rutile GeO2 (P42/mnm)
functional: TASK
calculated excess of the least direct gap over the band gap in TASK: 0.00 eV